Computed values

* non-crystalline In–Ga–Zn oxide with [In]:[Ga]:[Zn] = 3:2:1, O atom (bonded to 1 In, 2 Ga and 1 Zn; 2.83 Å from the defect) at an O vacancy holding one H (charge -1; as H on metal; the missing O was bonded to 2 In, 1 Ga and 1 Zn; nearest metals Ga at 2.1 Å, In at 2.1 Å, Zn at 2.5 Å, In at 2.5 Å and In at 3.6 Å): LAK on r²SCAN geometries (remark: such values missed their lab check; a learned potential made the glass; metals trap two of the electrons, and in HSE06 such forms are almost never as stable as charge +1; includes a lasting rearrangement of the glass) quadrupole coupling C_Q of ¹⁷O 2.89 MHz
* amorphous InGaZnO4 quenched at 270 K/ps, O atom (bonded to 1 In, 1 Ga and 1 Zn; 2.76 Å from the defect) at an O vacancy with one H 3.6 Å away (charge -1; as H on metal; the missing O was bonded to 2 In and 1 Ga; the metals nearest to the vacant site are Zn at 1.5 Å, In at 1.9 Å, Zn at 2.1 Å, Zn at 2.6 Å and Ga at 3.0 Å): HSE06 on r²SCAN geometries (remark: such values missed their lab check; a learned potential made the glass; metals trap two of the electrons, and in HSE06 such forms are almost never as stable as charge +1; includes a lasting rearrangement of the glass) quadrupole coupling C_Q of ¹⁷O 6.37 MHz
* non-crystalline In–Ga–Zn oxide with [In]:[Ga]:[Zn] = 10:1:1, O atom (bonded to 3 In and 1 Ga; 3.25 Å from the defect) at an O vacancy (charge +2; the missing O was bonded to 2 In and 1 Ga; nearest metals Ga at 1.3 Å, In at 2.4 Å, In at 2.5 Å, Zn at 2.9 Å and In at 3.3 Å): HSE06 on r²SCAN geometries (remark: such values missed their lab check; a learned potential made the glass; includes a lasting rearrangement of the glass) quadrupole coupling C_Q of ¹⁷O -3.15 MHz
* amorphous In-Zn oxide (In:Zn = 1:2), O atom (bonded to 4 Zn; 2.91 Å from the defect) at an O vacancy holding two H (charge 0; as two H on metals; the missing O was bonded to 1 In and 3 Zn; nearest metals Zn at 1.8 Å, In at 1.8 Å, Zn at 2.2 Å, Zn at 2.7 Å and In at 3.2 Å): r²SCAN (remark: such values missed their lab check; a learned potential made the glass) quadrupole coupling C_Q of ¹⁷O 1.57 MHz, field-gradient asymmetry η 0.64